Formula  Symmetry  Theory  Remark  net magnetic moment μ [Bohr magnetons per atom]
Ni4Li3O8  #5  r2SCAN+U  the magnetic order is undecided  0.07
LiCu2AsSe4  I-4  r2SCAN+rVV10  -  0.00
BaMgO4H4  #129  r2SCAN  -  0.00
GaHg2AgF6  #2  r2SCAN  -  0.00
MoN  I41md  r2SCAN  -  0.00
RuAlSrO5  #15  r2SCAN  -  0.00
GaCuLa2O6  #12  r2SCAN  -  0.00
TaRb2SbO6  #12  r2SCAN  -  0.00
TaCo2Li3O6  #70  r2SCAN+U  -  0.00
K2CsAs7  #2  r2SCAN+rVV10  -  0.00
CuICl  #14  r2SCAN+rVV10  -  0.00
Fe4SiO5(PO4)F  I-4m2  r2SCAN+U  -  0.00